With LDA, we obtain for the (1 1 0) surface plane of CaMgYZn intermetallic in P4mm, No. 99 (5.0 Å thin film) (remark: doubtful: it includes the strain energy of another functional's geometry) a surface energy of 0.9 J/m². Calculations on a MgCd4S3Te2(1 0 0) slab in I-4m2, No. 119 (6.5 Å thin film) with HSE06 yield a calculated band gap of 2.0 eV. Calculations on Se_As in Al3N2As in I-4m2, No. 119 (20% Se-doped, at a (001) biaxial strain of -0.75% (ordered structure's axes)) with r2SCAN yield a density of states within about 0.4 eV of the Fermi level of 0.095 states/eV per atom. With HSE03, we obtain for the (110) surface of Hf3MnIr2 in P4/mmm (9.2 Å film) a net moment of 0.3 μB per atom. With PBEsol, we obtain for Mg substituting for Cu in Cu2GeS2Se in Imm2 (1 in 10) a substitution energy of -1.3 eV. With HSE06, we obtain for strontium ruthenium phosphide (SrRu2P2) in I4/mmm, No. 139 a density of states within about 0.4 eV of the Fermi level of 0.249 states/eV per atom. With r²SCAN+D3(BJ), we obtain for Ga3BiSb2Se6Te3 in P31m, No. 157 a calculated band gap of 0.0 eV. With HSE06, we obtain for HfTi4W intermetallic in Cmmm, No. 65 a volume of 18 Å³ per atom. Calculations on palladium selenide (Pd3Se2) in R32, No. 155 with HSE06 (remark: doubtful: it includes the strain energy of another functional's geometry) yield an energy of formation of -0.4 eV per atom. With PBEsol, we obtain for V_Fr⁰ (6-fold site) in francium iridium oxide (Fr4IrO4) in C2/m, No. 12 (calculated in a cell of 36 atoms) (remark: not the ground state) a calculated gap between filled and empty levels of 0.000 eV. Calculations on V_Al⁰ (site 2 of 2) in gallium aluminum nitride (GaAl2N3) in P31m, No. 157 (calculated in a cell of 36 atoms) with Hartree-Fock yield a calculated gap between filled and empty levels of 8.198 eV. With HSEsol, we obtain for a CuBiSF2(1 0 0) slab in Cmcm, No. 63 (5.8 Å thin film) a calculated band gap of 3.4 eV. With r²SCAN+rVV10, we obtain for Ge_Nb⁰ (site 1 of 2) in Nb4GeSe8 in P-1, No. 2 (calculated in a cell of 26 atoms) a density of states within about 0.4 eV of the Fermi level of 0.394 states/eV per atom. Calculations on the (11-20) surface plane of Co6Pd intermetallic in R-3m, No. 166 (5.0 Å thin film) with PBEsol yield a calculated band gap of 0.0 eV. Calculations on the (10-10) surface plane of indium aluminum arsenide (In2AlAs3) in P63mc, No. 186 (7.3 Å thin film) with PET-OMat-S (machine-learned potential) yield a surface energy of 0.4 J/m². Calculations on lithium magnesium bismuth arsenide (Li2Mg2BiAs) in P-4m2, No. 115 with RS-DDH yield a calculated widest gap near the Fermi level of 1.008 eV and a calculated gap between filled and empty levels of 1.008 eV.